First-principles data

* cleavage of the Si–N bond of the silicon nitride cluster model Si(NHSiH3)2(NH2)-NH2 by H3PO4 in aqueous solution, 3 additional explicit water molecules, 1 M etchant, associative mechanism: LC-ωPBE-D3(BJ)/SMD//B3LYP-D4 (remark: this method missed its lab check; no saddle was found, so a constrained structure stands in for it) G_rel of the 1st TS (forming Si–O bond, 25 °C, zero at separated reactants) 9.5 kJ mol⁻¹
* the aqueous cleavage of the Si-O bond of Si(OSiH3)F2-OSiH3 (a cluster model of SiO2) by OH⁻, 2 further explicit waters, etchant at 1 mol/L, associative path: ωB97M-V/C-PCM//B3LYP-D4 (remark: this method missed its lab check) first transition-state free energy with respect to infinitely separated reactants (silicon–oxygen bond formation and hydrogen transfer, 25 °C) 17.8 kJ mol⁻¹, G(adduct intermediate) − G(separated reactants) at 25 °C -71.3 kJ mol⁻¹, free energy of the second transition state (Si–O bond breaking) relative to the isolated reactants at 25 °C -11.0 kJ mol⁻¹, ΔG of the product complex vs. separated reactants (25 °C) -63.4 kJ mol⁻¹
* cleavage of the In–O bond by aqueous HF2⁻ in the In(OH)F(H2O)-OIn(OH)2(H2O) cluster model of In2O3, pathway with the entering group first bound to the metal, at 1 M etchant with 3 more explicit waters: PBE0-D3(BJ)/SMD//B3LYP-D4 (remark: this method missed its lab check; includes the metal's uptake of water; the metal may hold too few waters; forms with a further bridge, which can be much lower, were left out) G_rel of the 1st TS (forming In–F bond, 25 °C, zero at separated reactants) -25.4 kJ mol⁻¹, Gibbs free energy of the first intermediate (bond intact, new non-water ligand on the metal) relative to the separated reactants at 25 °C -70.6 kJ mol⁻¹, Gibbs free energy change ΔG on going from the separated reactants to the second TS (In–F bond formation) at 25 °C -25.7 kJ mol⁻¹, G(INT2) − G(separated reactants) at 25 °C (bond intact, new non-aqua ligand on the metal) -65.9 kJ mol⁻¹, relative Gibbs energy of TS3 (In-O scission, 25 °C, separated reactants = 0) -28.6 kJ mol⁻¹
* aqueous reaction Zr(OH)3-NH2 + F⁻ (Zr–N cleavage, cluster model of an oxidized Zr nitride surface), pathway with the entering group first bound to the metal, at 1 M etchant with 3 more explicit waters: ωB97M-V/C-PCM//B3LYP-D4 (remark: this method missed its lab check; includes the metal's uptake of water; the metal may hold too few waters) G_rel of the 1st TS (forming Zr–F bond, 25 °C, zero at separated reactants) -87.1 kJ mol⁻¹
* neutral aqueous hydrolysis of Si(OH)3–Ge(SiH3)3 (a cluster mimicking SiGe) at the Si–Ge bond, in neat water with 3 additional explicit waters, associative route: ωB97M-V/C-PCM//B3LYP-D4 (remark: this method missed its lab check; in ωB97M-V/SMD it lies below a neighboring minimum, so is no barrier from that side) G_rel of the 1st TS (forming Si–O bond, 25 °C, zero at separated reactants) 55.7 kJ mol⁻¹, G(TS3, H transfer) − G(isolated reactants) at 25 °C 40.3 kJ mol⁻¹
* breaking of the Ge-Si bond in a cluster model of SiGe, Ge(SiH3)(OH)F-SiH3, on reaction with HF in the aqueous phase, 3 additional explicit water molecules, 1 M etchant, associative mechanism: ωB97M-V/SMD//B3LYP-D4 (remark: this method missed its lab check; in ωB97M-V/SMD it lies below a neighboring minimum, so is no barrier from that side) first transition-state free energy with respect to infinitely separated reactants (germanium–fluorine bond formation and hydrogen transfer, 25 °C) 27.0 kJ mol⁻¹
* SiH2-Si + HF reaction in water (Si–Si cleavage, (100)-like edge of the H-capped Si10 cage), 3 additional explicit water molecules, 1 M etchant, associative mechanism: ωB97M-V/SMD//B3LYP-D4 (remark: this method missed its lab check; in ωB97M-V/SMD it lies below a neighboring minimum, so is no barrier from that side) ΔG(separated reactants → TS1) for Si-F formation with 2 H transfers at 25 °C 75.0 kJ mol⁻¹, G(TS3, H transfer) − G(isolated reactants) at 25 °C 90.2 kJ mol⁻¹
* the aqueous cleavage of the Si-O bond of Si(OH)3-OSi(NH2)3 (a cluster model of silicon oxynitride) by water, 3 further explicit waters, in pure water, associative path: ωB97M-V/SMD//B3LYP-D4 (remark: this method missed its lab check; in ωB97M-V/SMD it lies below a neighboring minimum, so is no barrier from that side) G_rel of the 1st TS (forming Si–O bond, 25 °C, zero at separated reactants) 56.4 kJ mol⁻¹